Within RPBE ΔSCF on r2SCAN+rVV10 geometries, a surface Ru atom (bonded to 2 H and 9 Ru, and to Zr of the adsorbate; level with the adsorbate-free surface's top heavy atom; one of 2 alike) beside intact adsorbed Zr(NMe2)4 on Ru(0001) slab with H adatoms in threefold fcc sites at full monolayer coverage (coverage 0.99 per nm²) (remark: its lab check passed, but had no case like this; partly dissociated, with a bond stretched by over 18%; a bond of the surface opens) is found to have a Ru 3d5/2 binding energy (referenced to the Fermi level, calibrated to one measured line) of 279.72 eV and an EB(Ru 3d5/2) − EB(substrate Ru 3d5/2) of -0.28 eV.